Calculated properties

polar Pca2_1 Hf0.5Zr0.5O2(111) slab between the (0001) faces of two ruthenium electrodes shorted together, 6 cation planes thick, ordered alloy, hcp Ru strained to fit the film, abrupt single-domain model, polarization counted from cubic fluorite, with W in place of all the outermost cations and 1 O added for each outermost cation at its top interface, polarized toward the top interface
functional: RPBE on r2SCAN+rVV10 geometries
remark: not checked against measurements; the film became distorted at an interface
shift of the top interface's electron barrier from the stoichiometric interface's: -0.56 eV

a shorted capacitor of polar (Pca21) Hf0.5Zr0.5O2 (001) between Mo(110) electrodes, 8 cation planes thick, ordered alloy, bcc Mo strained to fit the film, abrupt single-domain model, polarization counted from cubic fluorite, with Ti in place of all the outermost cations at its top interface, polarized away from the top interface
functional: LDA on r2SCAN+rVV10 geometries
remark: not checked against measurements
shift of the top interface's electron barrier from the stoichiometric interface's: -0.26 eV

zero-bias junction of FE Hf0.5Zr0.5O2(001) (Pca2_1) with Ti-terminated TiN(111) on both sides, ordered-alloy film of 8 cation layers, rocksalt TiN strained to the film lattice, monodomain with sharp interfaces, P relative to cubic fluorite, 1/6 O added per outermost cation at the top interface, P directed away from the top electrode
functional: r2SCAN+rVV10
remark: not checked against measurements; the film became distorted at an interface; the reference film became distorted at an interface
shift of the top interface's electron barrier from the stoichiometric interface's: -0.05 eV

a shorted capacitor of wurtzite Al0.67Sc0.33N (0001) between Ti-ended TiN(111) electrodes, 8 cation planes thick, ordered alloy with zigzag chains of the rarer cation, rock-salt TiN strained to fit the film, abrupt single-domain model, with 1 N added for each outermost cation at its top interface, polarized toward the top interface
functional: TASK on r2SCAN+rVV10 geometries
remark: not checked against measurements; the electrode is strained by up to 5.6%
shift of the top interface's electron barrier from the stoichiometric interface's: 0.34 eV

a shorted capacitor of tetragonal (P4mm) BaTiO3 (001) between RuO2-ended SrRuO3(001) electrodes, 17 cation planes thick, ending in BaO, cubic perovskite SrRuO3 strained to fit the film, abrupt single-domain model, with Ca in place of all the outermost cations at its top interface, polarized away from the top interface
functional: TASK on r2SCAN+rVV10 geometries
remark: not checked against measurements; sensitive to spin; a band edge is near the Fermi level in r2SCAN+rVV10, so carriers may spill into the film; sensitive to spin in the reference capacitor
shift of the top interface's electron barrier from the stoichiometric interface's: 0.01 eV

polar Pca2_1 Hf0.5Zr0.5O2(001) slab between the (110) faces of two tungsten electrodes shorted together, 8 cation layers thick, ordered alloy, bcc W strained to match the film, abrupt interfaces, single domain, polarization relative to cubic fluorite, 1/2 extra F per outermost cation at the top interface, P pointing toward that interface
functional: TASK on r2SCAN+rVV10 geometries
remark: not checked against measurements
shift of the top interface's electron barrier from the stoichiometric interface's: 0.09 eV

short-circuited Pt(111)/wurtzite Al0.67Sc0.33N(0001)/Pt(111) capacitor, 8 cation planes thick, ordered alloy with zigzag chains of the rarer cation, fcc Pt strained to fit the film, abrupt single-domain model, with 1/3 H added for each outermost cation at its top interface, polarized toward the top interface
functional: r2SCAN+rVV10
remark: not checked against measurements
shift of the top interface's electron barrier from the stoichiometric interface's: -0.07 eV

short-circuited Al(111)/wurtzite Al0.67Sc0.33N(0001)/Al(111) capacitor, 8 cation planes thick, ordered alloy with zigzag chains of the rarer cation, fcc Al strained to fit the film, abrupt single-domain model, with 1 N removed and 1 O added for each outermost cation at its top interface, polarized away from the top interface
functional: LDA on r2SCAN+rVV10 geometries
remark: not checked against measurements; an electrode reconstructed in the reference capacitor
shift of the top interface's electron barrier from the stoichiometric interface's: -0.34 eV

short-circuited Mo(110)/wurtzite Al0.67Sc0.33N(0001)/Mo(110) capacitor, 8 cation planes thick, ordered alloy with zigzag chains of the rarer cation, bcc Mo strained to fit the film, abrupt single-domain model, with 1 N added for each outermost cation at its top interface, polarized away from the top interface
functional: PBEsol on r2SCAN+rVV10 geometries
remark: not checked against measurements; an electrode reconstructed
shift of the top interface's electron barrier from the stoichiometric interface's: 0.97 eV

a shorted capacitor of tetragonal (P4mm) PbTiO3 (001) between SrO-ended SrRuO3(001) electrodes, 17 cation planes thick, ending in TiO2, cubic perovskite SrRuO3 strained to fit the film, abrupt single-domain model, with Hf in place of all the outermost cations at its top interface, polarized toward the top interface
functional: RPBE on r2SCAN+rVV10 geometries
remark: not checked against measurements; sensitive to spin; a band edge is near the Fermi level in r2SCAN+rVV10, so carriers may spill into the film; sensitive to spin in the reference capacitor; carriers spilled into the film in r2SCAN+rVV10, so barriers and fields reflect a pinned band edge, not the interface in the reference capacitor
shift of the top interface's electron barrier from the stoichiometric interface's: 0.11 eV